[r2SCAN meta-GGA] TaHfCN in P4/mmm: net moment = 0.00 μB/atom
[r2SCAN meta-GGA] UO (uranium monoxide) in R-3m, NM calculation: energy of formation = -2.24 eV/atom